Q: What does OFR2 give for AlB2-type ZrB2?
A: The average DOS within approximately ±0.4 eV of the Fermi level is 0.104 states/eV per atom.

Q: What does hybrid DFT (HSE06) give for a Cu_Mn center (11-fold site) in FeMn5Ge3 [P6_3/mcm] (substitution level 1/20)?
A: The average DOS within approximately ±0.4 eV of the Fermi level is 0.302 states/eV per atom, the spin polarisation of the electronic states near the Fermi level is -45.32 %, the total spin moment per cell is 73.71 μ_B and the maximum local spin moment is 3.615 μ_B.